Simulation summary

When ScCr2Ga4 (I4/mmm) is calculated with HSEsol, the calculated band gap is 0.00 eV.

When substitutional As on the S site in La3SO3 (R-3, #148) (1 in 4) is calculated with DD-RSH-CAM, the calculated widest gap near the Fermi level is 0.770 eV, the calculated gap between filled and empty levels is 0.519 eV, the net spin moment of the cell is 1 μB and the largest spin moment on one atom is 0.029 μB.